Simulation summary

Within vdW-DF-cx, ordered W₀.₇₅Mo₀.₂₅S₀.₅Te₁.₅ (space group Pm) (at 1 gigapascals) is found to have a DOS near EF (about ±0.4 eV) of 0.308 states/eV per atom.
MgIr6Ga6 (space group P6/mmm) was studied in LDA, where its DOS near EF (about ±0.4 eV) equals 0.625 states/eV per atom.